When the Hg_Al defect (site 1 of 3) in Y2Au3Al4Sn in C222 (1/12 substitution) is calculated with BEEF-vdW, the average DOS within approximately ±0.4 eV of the Fermi level is 0.365 states/eV per atom. When a neutral S vacancy in RbEuS2O8 in C2/c (48-atom cell) is calculated with GGA-PBEsol, the mean outward displacement of first-shell atoms from the defect site is -0.453 Å and the maximum atomic displacement in the host lattice is 1.706 Å. We ran HSE on the Ag_Sb defect (3-fold site) in Sb4Te3 in R-3m (1/16 substitution) and found that its theoretical energy separation between the highest filled and lowest empty states is 0.000 eV. When the (11-20) surface of CsScMnBr6 in P312 (6.8 Å film) is calculated with r²SCAN, the maximum site-projected spin moment is 4.444 Bohr magnetons. When TiBi2(101) in I4/mcm (11.2 Å thick film) is calculated with r²SCAN, the mean nearest-neighbour distance is 2.851 Å, the film thickness measured between the outermost atomic centers is 9.796 Å and the min. internuclear distance is 2.713 Å. When NiAlSn in F-43m is calculated with r²SCAN, the cell parameter a is 5.893 Å. We ran GGA-PBEsol on the (100) surface of Ir2Zn2B in P4/mbm (8.5 Å film) (remark: doubtful) and found that its average DOS within approximately ±0.2 eV of the Fermi level is 0.492 states/eV per atom. We ran GGA-PBEsol on Rh3GeBi2 in Cmc21 and found that its formation energy is -0.3 eV atom⁻¹.